{"formula": "InGaTe5", "sg": "I-4", "xc": "PBEsol", "density [g/cm³]": 6.157, "mean distance to the nearest neighbour [Å]": 2.736, "lattice constant a [Å]": 7.925, "lattice constant c [Å]": 7.064, "mean distance from Ga to its 4 nearest neighbours [Å]": 2.664, "mean distance from In to its 4 nearest neighbours [Å]": 2.813}